Calculated properties

According to DFT-r2SCAN, La₃₁Y (space group Pm-3m) has a volume of 36.9 Å³ per atom.

According to B3LYP, Cu₈HfS₁₂Si₃ (space group P1) has a volume of 19.4 Å³ per atom.

At the DFT-PBEsol level, Ga₅Pd₂Sc₅ (space group Immm) shows a volume of 17.9 Å³ per atom.

At the DFT-r2SCAN level, Ga₁₀O₁₆Zn (space group R3m) shows a volume of 10.4 Å³ per atom.